Simulation summary

Formula  Space group  Functional  Average distance d_avg from Na to the 4 nearest atoms [Å]
Br5Cs2Na3  C2/m  HSE06  2.973